Calculated properties

GGA-PBEsol run on Au5 Ta1 (#189) finished: elastic constant C33 = 290.2 GPa, elastic constant C44 = 35.32 GPa, Poisson's ratio (Hill average) = 0.377, longitudinal speed of sound in a polycrystal = 3.741 km/s, transverse speed of sound in a polycrystal = 1.663 km/s, elastic Debye temperature = 217.6 K
LDA run on copper indium sulfide(010) surface (#33), 7.7 Å slab finished: electron affinity = 4.38 eV; vs experiment: CuInS2 (chalcopyrite, I-42d): electron affinity 4.04 eV
PET-OMat-S (machine-learned potential) run on Ti6Cd2P (P-62m) finished: volume = 17.6 Å³/atom
HSE run on Pd1 Ta1 (#129), substitutional cadmium impurity at the tantalum site (Cd_Ta), 1 of 16 replaced finished: substitution energy = 1.06 eV
GGA-PBEsol run on W2IrPt (P4/mmm) finished: bulk modulus = 344 GPa
r²SCAN run on Ba7 O1 Sb4 (#12), neutral antimony vacancy defect (v_Sb) (7-fold site), 36-atom cell, chemical potentials of the pure elements finished: formation energy = 3.59 eV
HSE run on Al1 Mo1 O6 Sr2 (#225), neutral oxygen vacancy defect (v_O), 40-atom host supercell finished: density of states within about 0.4 eV of the Fermi level = 0.024 states/eV per atom, spin polarisation near the Fermi level = 98.16 %, net spin moment of the cell = 6 μB, largest spin moment on one atom = 1.311 μB
HSE run on Mg2GeO4 (Fd-3m) finished: calculated widest gap near the Fermi level = 5.254 eV, calculated gap between filled and empty levels = 5.254 eV; vs experiment: Mg2GeO4 (spinel, Fd-3m): optical gap 5.1 eV (film, spectroscopic ellipsometry)
LDA run on Ba2 Cu1 N2 (#139) (remark: doubtful: it includes the strain energy of another functional's geometry) finished: formation energy = -0.55 eV/atom
optB88-vdW run on Al1 B2 Fe1 Mn1 (#12) finished: net magnetic moment = 0.39 μB/atom
r2SCAN-L run on Hf2 Pt1 Se8 Ti1 (#10) (remark: doubtful: it includes the strain energy of another functional's geometry) finished: energy of mixing from TiPt3Se8 and TiHf3Se8 in the P2/m structure = 25.94 meV/atom
HISS run on S3 Se1 Ta1 W1 (#1), substitutional phosphorus impurity at the selenium site (P_Se) (next to 2 Ta and 1 W), 1 of 4 replaced finished: density of states within about 0.4 eV of the Fermi level = 0.251 states/eV per atom
GGA-PBEsol run on Ag1 Sr8(001) surface (#139), 6.6 Å slab (remark: doubtful: the k-mesh, or the interpolation on it, may be too coarse) finished: work function = 2.60 eV
GGA-PBEsol run on BaGa3Si (I4mm), neutral Si-on-Ga antisite (4-fold site), 45-atom cell, from the pure elements finished: formation energy = 0.52 eV
HSE run on Bi2 Ca1 Rh1(101) surface (#129), 8.2 Å slab finished: calculated band gap = 0.00 eV
r2SCAN+rVV10 run on Zr2Pd3NiAl2 (P3m1), (11-20) surface, 8.4 Å film finished: work function = 4.39 eV
PET-OMat-S+D3(BJ) (machine-learned potential) run on Ag1 Cu1 Hg1 S4 Si1 (#82), substitutional antimony impurity at the sulfur site (Sb_S), 1 of 16 replaced finished: substitution energy = 1.91 eV
r²SCAN run on Zr3Pd4 (R-3) finished: density of states within about 0.4 eV of the Fermi level = 0.708 states/eV per atom
HSE run on NaAgGa2Te4 (I-42m) finished: formation energy = -0.50 eV/atom
r2SCAN+rVV10 run on Sr2Mg6Sn3 (P31m), neutral Sn-on-Mg antisite (10-fold site), 33-atom cell finished: density of states within about 0.4 eV of the Fermi level = 0.271 states/eV per atom
GGA-PBEsol run on Co3 Ta1 Ti2 (#123), substitutional magnesium impurity at the titanium site (Mg_Ti), 1 of 8 replaced finished: substitution energy = 0.75 eV
PET-MAD-S 1.6 (machine-learned potential) run on Br3 Cs1 Zn1 (#12) finished: shear modulus (Hill average) = 4.78 GPa, Young's modulus (Hill average) = 12.47 GPa, Poisson's ratio (Hill average) = 0.304, longitudinal speed of sound in a polycrystal = 2.056 km/s, transverse speed of sound in a polycrystal = 1.092 km/s, elastic Debye temperature = 109.7 K
HSE run on ordered Hf0.625Ti0.375C (#8), substitutional boron impurity at the carbon site (B_C) (site 4 of 8), 1 of 24 replaced finished: density of states within about 0.4 eV of the Fermi level = 0.124 states/eV per atom
r²SCAN run on PtPd3 (I4/mmm) finished: density of states within about 0.2 eV of the Fermi level = 1.965 states/eV per atom, mean Fermi velocity = 2.655 10⁵ m/s